Computed values

a-Si3N4 with 4.3 NH2/nm² and 4.3 NH/nm², reaction AsH3 → AsH2* + H* (with the H going to the surface's N, opening one of the surface's Si-N bonds), 1.16 nm² slab cell, gas phase at 10 Pa
functional: transition-state theory on ωB97M-V//r2SCAN+rVV10
remark: r2SCAN+rVV10 missed its lab check on sticking probabilities; its edge-sharing tetrahedra may be unusually reactive; one patch of a glass that a learned potential made; the slab has a lower form
Arrhenius parameter Ea for the rate constant from the adsorbed state at 250 °C: 1.18 eV
log10 of the rate constant from the adsorbed state in s⁻¹ at 250 °C: 0.9
lg(k_rev/s⁻¹), T = 250 °C: 5.6
log10(r_fwd / s⁻¹) per site at 250 °C, reverse reaction neglected: -6.7

methylated amorphous SiO2 (a model of SiOCH), with 2.8 Si-CH3 and 1.4 OH per nm², reaction O-H* + SiH3Me → O-SiH2Me* + H2 (SiH3Me = methylsilane), 1.45 nm² cell, gas at 10 Pa
functional: transition-state theory on r2SCAN+rVV10
remark: this method missed its lab check on sticking probabilities; one patch of a glass that a learned potential made; the slab may have a lower form
Arrhenius parameter Ea for the rate constant from the adsorbed state at 250 °C: 1.49 eV
log10 of the frequency factor for reaction of the adsorbed molecule in s⁻¹ at 250 °C: 11.3
log10 of the rate constant from the adsorbed state in s⁻¹ at 250 °C: -3.0
lg(k_rev/s⁻¹), T = 250 °C: -12.9
base-10 logarithm of the reactive sticking coefficient, 250 °C: -15.2

Ru (0001), bare, reaction [C6H13S]* + RuO4 → [C6H13S]ORuO3* at a full inhibitor layer of hexanethiol (bound by HexSH → C6H13S* + ½ H2; 5.7 per nm²), 1.57 nm² slab cell, gas phase at 10 Pa
functional: transition-state theory on optB88-vdW//r2SCAN+rVV10
remark: not checked against measurements; each molecule is taken to wait as the bound ion; from a constrained structure, not a true saddle; the adsorbed precursor is ionized, so this holds only at about one per cell; the top may be a constrained point on the way into the layer; with estimated vibrations
Arrhenius parameter Ea for the rate constant from the adsorbed state at 250 °C: 0.97 eV
log10 of the rate constant from the adsorbed state in s⁻¹ at 250 °C: 2.7

amorphous Al2O3 with 7.2 OH/nm², reaction [C5H7O2]* + Mo(CO)6 → [C5H7O2]Mo(CO)5* + CO at a full inhibitor layer of acetylacetone (enol) (bound by Hacac + OH* → C5H7O2* + H2O; 3.6 per nm²), 1.11 nm² slab cell, gas phase at 10 Pa
functional: transition-state theory on rev-vdW-DF2//r2SCAN+rVV10
remark: not checked against measurements; one patch of a glass that a learned potential made; the slab has a lower form; with estimated vibrations
Arrhenius parameter Ea for the rate constant from the adsorbed state at 250 °C: 1.21 eV
log10 of the rate constant from the adsorbed state in s⁻¹ at 250 °C: 1.2
lg(k_rev/s⁻¹), T = 250 °C: 9.5
base-10 logarithm of the reactive sticking coefficient, 250 °C: -12.8

clean germanium (100) surface with p(2×2) ordering of buckled dimers, reaction PCl3 → PCl2* + Cl*, 1.28 nm² slab cell, gas phase at 10 Pa
functional: transition-state theory on r2SCAN+rVV10
remark: this method missed its lab check on sticking probabilities; a lower path may exist
Arrhenius parameter Ea for the rate constant from the adsorbed state at 250 °C: 0.37 eV
log10 of the frequency factor for reaction of the adsorbed molecule in s⁻¹ at 250 °C: 13.0
log10 of the rate constant from the adsorbed state in s⁻¹ at 250 °C: 9.4
lg(k_rev/s⁻¹), T = 250 °C: -3.6
log10(r_fwd / s⁻¹) per site at 250 °C, reverse reaction neglected: 4.2

Cu (111), bare, reaction Ru(tmm)(CO)3 → Ru(tmm)(CO)2* + CO* (Ru(tmm)(CO)3 = tricarbonyl(trimethylenemethane)ruthenium) at a full inhibitor layer of 1-octanethiol (bound by OctSH → C8H17S* + ½ H2; 6.1 per nm²), 1.48 nm² slab cell, gas phase at 10 Pa
functional: transition-state theory on rev-vdW-DF2//r2SCAN+rVV10
remark: not checked against measurements; a surface atom is drawn up, over an unknown barrier; an inhibitor lifts off the surface, over an unknown barrier; from a constrained structure, not a true saddle; includes a rearrangement of the surface; the inhibitors move aside, over an unknown barrier; with estimated vibrations
Arrhenius parameter Ea for the rate constant from the adsorbed state at 250 °C: 5.18 eV
log10 of the rate constant from the adsorbed state in s⁻¹ at 250 °C: -36.9
base-10 logarithm of the reactive sticking coefficient, 250 °C: -52.8

amorphous TiO2 with 4.1 OH/nm², reaction [C2H5O]* + MoCl5 → Cl* + [C2H5O]MoCl4 at a full inhibitor layer of ethanol (bound by EtOH + OH* → C2H5O* + H2O; 4.1 per nm²), less one molecule per cell,, 1.46 nm² slab cell, gas phase at 10 Pa
functional: transition-state theory on r2SCAN+rVV10
remark: not checked against measurements; from a constrained structure, not a true saddle; one patch of a glass that a learned potential made; the products lie above the transition state; with estimated vibrations
Arrhenius parameter Ea for the rate constant from the adsorbed state at 400 °C: 0.53 eV
log10 of the frequency factor for reaction of the adsorbed molecule in s⁻¹ at 400 °C: 13.2
log10 of the rate constant from the adsorbed state in s⁻¹ at 400 °C: 9.2
base-10 logarithm of the reactive sticking coefficient, 400 °C: 0.0

hydroxylated monoclinic ZrO2(-111), with 4.5 bridging OH per nm², reaction O-H* + SiMe3(NMe2) → O-SiMe3* + HNMe2 (SiMe3(NMe2) = (dimethylamino)trimethylsilane), 1.33 nm² cell, gas at 10 Pa
functional: transition-state theory on r2SCAN+rVV10
remark: this method missed its lab check on sticking probabilities; includes a rearrangement of the surface
Arrhenius parameter Ea for the rate constant from the adsorbed state at 250 °C: 0.84 eV
log10 of the frequency factor for reaction of the adsorbed molecule in s⁻¹ at 250 °C: 12.2
log10 of the rate constant from the adsorbed state in s⁻¹ at 250 °C: 4.1

W (110), bare, reaction Hf(NMe2)4 → C8H23HfN4* + H* (by C-H scission; Hf(NMe2)4 = tetrakis(dimethylamido)hafnium) at a full inhibitor layer of (diethylamino)trimethylsilane (bound by SiMe3(NEt2) → SiC7H18N* + ½ H2; 2.0 per nm²), 1.48 nm² slab cell, gas phase at 10 Pa
functional: transition-state theory on optB88-vdW//r2SCAN+rVV10
remark: not checked against measurements; an unconfirmed saddle; its electronic state is in doubt; the inhibitors move aside, over an unknown barrier; with estimated vibrations
Arrhenius parameter Ea for the rate constant from the adsorbed state at 250 °C: 1.27 eV
log10 of the rate constant from the adsorbed state in s⁻¹ at 250 °C: -3.7

bare Co(0001), reaction Hf(NMe2)4 → Hf(NMe2)3* + NMe2* (Hf(NMe2)4 = tetrakis(dimethylamido)hafnium) at a full inhibitor layer of butanethiol (bound by BuSH → C4H9S* + ½ H2; 6.1 per nm²), 1.47 nm² cell, gas at 10 Pa
functional: transition-state theory on optB88-vdW//r2SCAN+rVV10
remark: not checked against measurements; a structure isn't fully relaxed; a surface atom is drawn up, over an unknown barrier; an inhibitor lifts off the surface, over an unknown barrier; from a constrained structure, not a true saddle; includes a rearrangement of the surface; the inhibitors move aside, over an unknown barrier; with estimated vibrations
Arrhenius parameter Ea for the rate constant from the adsorbed state at 250 °C: 4.38 eV
log10 of the rate constant from the adsorbed state in s⁻¹ at 250 °C: -32.3
base-10 logarithm of the reactive sticking coefficient, 250 °C: -45.8

Mo (110), bare, reaction Ta(NtBu)(NMe2)3 → C10H26N4Ta* + H* (by C-H scission; Ta(NtBu)(NMe2)3 = (tert-butylimido)tris(dimethylamido)tantalum), 1.12 nm² slab cell, gas phase at 10 Pa
functional: transition-state theory on optB88-vdW//r2SCAN+rVV10
remark: r2SCAN+rVV10 missed its lab check on sticking probabilities; crowded by its periodic images; with estimated vibrations
Arrhenius parameter Ea for the rate constant from the adsorbed state at 250 °C: 0.78 eV
log10 of the rate constant from the adsorbed state in s⁻¹ at 250 °C: 5.8
lg(k_rev/s⁻¹), T = 250 °C: -0.6
base-10 logarithm of the reactive sticking coefficient, 250 °C: 0.0

amorphous Ta2O5 with 4.7 OH/nm², reaction O-H* + HfI4 → O-HfI3* + HI, 1.27 nm² slab cell, gas phase at 10 Pa
functional: transition-state theory on optB88-vdW//r2SCAN+rVV10
remark: r2SCAN+rVV10 missed its lab check on sticking probabilities; includes a surface proton's move; one patch of a glass that a learned potential made; the slab has a lower form
Arrhenius parameter Ea for the rate constant from the adsorbed state at 250 °C: 0.78 eV
log10 of the rate constant from the adsorbed state in s⁻¹ at 250 °C: 4.0